First-principles data

Q: What does transition-state theory on HSE06-D3(BJ)//r²SCAN+rVV10 give for the reaction [C5H13O2Si]* + Ru(tmm)(CO)3 → [C5H13O2Si]Ru(tmm)(CO)2* + CO (Ru(tmm)(CO)3 = tricarbonyl(trimethylenemethane)ruthenium) at a full inhibitor layer of trimethoxy(propyl)silane (bound by Si(nPr)(OMe)3 + H* → SiC5H13O2* + CH4O; 2.5 per nm²), less one molecule per cell, on a-HfO2 with a surface OH coverage of 6.7 per nm² (lateral cell area 1.19 nm², under 10 Pa of gas) (remark: not checked against measurements; an unconfirmed saddle; one patch of a glass that a learned potential made; with estimated vibrations)?
A: The log10 k_fwd (k_fwd in s⁻¹, adsorbed reactant) at 250 °C is -5.6.

Q: What does ωB97M-V without VV10//ωB97X-D3(BJ) give for gaseous PO2F (name: fluorodioxophosphorus) (remark: not checked against measurements)?
A: The mean static electronic polarizability volume α′ is 4.07 Å³.

Q: What does rev-vdW-DF2 give for CH3CH2CH2C(ads) → CH2CH2CH2C(ads) + H(ads) on the Ir(211) surface?
A: The C-H separation at the saddle point for the dissociating bond is 1.44 Å, the rigid-slab imaginary frequency at the first-order saddle point, given as a positive number is 745 cm-1, the net charge on the adsorbate at the saddle point (Bader partitioning) is -0.22 e and the zero-point vibrational energy correction to the forward reaction barrier is -0.12 eV.

Q: What does HSE06 ΔSCF on r²SCAN+rVV10 geometries give for a surface Al atom (bonded to 3 N, and to O of the adsorbate; 0.1 Å above the adsorbate-free surface's top heavy atom) beside reacted MeOH (split into CH3O (on Al) and H (on N)) on clean AlN(10-10) surface (adsorbed at an areal density of 1.08/nm²) (remark: its lab check passed, but had no case like this; its calibration, in a metal, may not carry over; other products may be lower)?
A: The EB(Al 2p3/2) (adsorbate-free surface E_vac = 0, calibrated to one experimental line) is 77.74 eV.

Q: What does HSE06 on r²SCAN geometries give for a Ga atom (neighbours O at 1.82, 1.83 and 1.89 Å; nearest metal Ga at 2.72 Å; 1.71 Å from the defect) with the most spin in its sphere at an O vacancy (charge +1; the missing O was bonded to 3 Ga; nearest metals Ga at 1.6 Å, Ga at 1.7 Å, Ga at 2.6 Å, Ga at 3.3 Å and Ga at 3.4 Å) in amorphous GaZnO_x (Ga/Zn = 5/1) (remark: not checked against measurements; a learned potential made the glass; the structure isn't a minimum in HSE06; this method's Ga and In couplings were 30 to 70% too small in two measured radicals; the isotropic part lacks core polarization; this form is never the stable one in HSE06)?
A: The ⁶⁹Ga isotropic HFC constant is 968 MHz, the smallest-magnitude principal value of the ⁶⁹Ga hyperfine tensor is 904 MHz, the principal ⁶⁹Ga HFCC (middle in magnitude) is 906 MHz and the largest-magnitude ⁶⁹Ga A-tensor principal component is 1094 MHz.

Task: estimate the scalar-relativistic r²SCAN result for a pair of neutral Sn and Hf atoms in vacuum (lowest-energy electronic solution found, head-on encounter, energy as ECM) (remark: not checked against measurements).
Answer: distance of closest approach r0 at E = 300 eV 0.978 Å, distance of closest approach r0 at E = 1000 eV 0.734 Å and distance of closest approach r0 at E = 3000 eV 0.541 Å

Task: estimate the LAK + Boltzmann transport with a constant mean free path result for LiPdAl2 (Fm-3m) (r2SCAN structure) (remark: not checked against measurements).
Answer: Δρ⊥/ρ0 (orbital, averaged over three axes, Bλ = 100 T·nm) 0.73 %, Δρ⊥/ρ0 (orbital, averaged over three axes, Bλ = 1000 T·nm) 18 %, longitudinal Lorentz-force magnetoresistance Δρ/ρ0 (three-axis mean, B × mean free path = 100 T nm) 0.35 % and longitudinal Lorentz-force magnetoresistance Δρ/ρ0 (three-axis mean, B × mean free path = 1000 T nm) 15 %

Task: estimate the r²SCAN+rVV10//rev-vdW-DF2 result for cyclo[C(CHC)CH(O)CHCCCH] adsorbed on Ru(10-11) (remark: the same calculation in rev-vdW-DF2 missed its lab check).
Answer: formation energy E_f with respect to gaseous CH4, H2O and H2 8.47 eV

Task: estimate the HSE06-D3(BJ)//r²SCAN+rVV10 result for the reaction GeH4(g) → GeH3* + H* (dissociative adsorption) at the two atoms of one dimer (bare Si and bare Si) on clean Si0.5Ge0.5(001)-(2×1) surface, pseudomorphically strained to Si (−2.0% strain) (2.36 nm² supercell) (remark: not checked against measurements; one random arrangement of the alloy).
Answer: adsorption energy before reaction (negative if bound) -0.68 eV and reaction energy relative to the separated reactants -2.37 eV

Task: estimate the ωB97X-D3(BJ) result for gaseous WH2Cl4⁻ (doublet, anion of: tetrachlorodihydridotungsten).
Answer: distance from central W to ligand H 1.666 Å, shortest center-to-ligand W-Cl distance 2.344 Å, longest centre–ligand distance r_max(W–Cl) 2.357 Å, smallest Cl–W–Cl valence angle 90 °, widest Cl–W–Cl angle 179 ° and smallest angle between W–Cl and W–H bonds at the same W atom 80 °

Task: estimate the harmonic transition-state theory on optB88-vdW//rev-vdW-DF2 result for *CHCHC → *CCHC + *H on Al3Ta(110) (Al-terminated) (remark: the same calculation in rev-vdW-DF2 missed its lab check on barriers; a much lower path may exist).
Answer: log10 of the forward rate coefficient in s⁻¹ at 200 °C -0.3, log10 of the forward rate coefficient in s⁻¹ at 300 °C 2.1, log10 of the forward rate coefficient in s⁻¹ at 400 °C 3.7 and base-10 logarithm of the per-site reverse rate constant in s⁻¹ at 300 °C and unit coverages 6.6

Task: estimate the harmonic transition-state theory on optB88-vdW//rev-vdW-DF2 result for the surface reaction SiI4_ads → SiI3_ads + I_ads on NiSi(111), Ni/Si termination (remark: the same calculation in rev-vdW-DF2 missed its lab check on barriers; the saddle is mainly another motion than the bond's breaking).
Answer: log10 of the forward rate coefficient in s⁻¹ at 200 °C 12.3, log10 of the forward rate coefficient in s⁻¹ at 300 °C 12.4, log10 of the forward rate coefficient in s⁻¹ at 400 °C 12.4, base-10 logarithm of the per-site reverse rate constant in s⁻¹ at 300 °C and unit coverages -4.3 and log10 of the fraction of gas-phase collisions with the surface that lead to reaction at 300 °C 0.0

Q: What does ωB97M-V//ωB97X-D3(BJ) give for the electron-induced dipolar dissociation of gaseous TaF2 into F⁻ and TaF⁺ (remark: not checked against measurements; a ground state's spin is unsure)?
A: The thermochemical threshold at 0 K is 10.79 eV.

Q: What does HSE06-D3(BJ)//r²SCAN+rVV10 give for the reaction PH2* + H* → PH* + H2(g) (elimination from an adsorbed fragment; the group's H leaves with the other site's H) at two neighbouring rebonded atoms at a step's foot (Si-PH2 and Si-H) on stepped Si(001)-(2×1) with rebonded SB steps, H-terminated except at the reaction site (4.73 nm² supercell) (remark: not checked against measurements; the path's product lies well above the lowest)?
A: The reaction energy with products at infinite separation is 2.44 eV, the ΔE(ads. products), pre-desorption reaction energy is 2.38 eV and the energy needed to release the adsorbed product into the gas phase is 0.06 eV.

Task: estimate the r²SCAN result for an In atom (bonded to 6 O; to 7 O without the defect; 2.93 Å from the defect) at an O vacancy holding two H (charge +2; as one H on metal and a hydroxyl; the missing O was bonded to 2 In and 2 Zn; nearest metals In at 2.0 Å, In at 2.2 Å, Zn at 2.2 Å, Zn at 2.3 Å and Ga at 3.4 Å) in low-density a-InGaZnO4 (ρ = 5.24 g/cm³) (remark: such values missed their lab check, which had only other elements; a learned potential made the glass; the sign means little, as η is near 1).
Answer: ¹¹⁵In quadrupole coupling C_Q (eQV_zz/h) 170 MHz and quadrupolar asymmetry 0.97

Task: estimate the DD-r²SCAN result for a missing Ga atom next to a missing As atom in CuAu-I ordered In0.5Ga0.5As (P-4m2) (chemically ordered alloy, most stable configuration at every charge state) (remark: not checked against measurements).
Answer: relaxation volume of the defect with charge 0 2.3 Å³, rate of change of formation energy with (001) in-plane biaxial tensile strain at charge 0 -35 meV/%, minimum strain derivative of the defect formation energy over orientations, uniaxial tension along [100] of the tetragonal cell, charge state 0 -35 meV/% and maximum strain derivative of the defect formation energy over orientations, uniaxial tension along [100] of the tetragonal cell, charge state 0 1 meV/%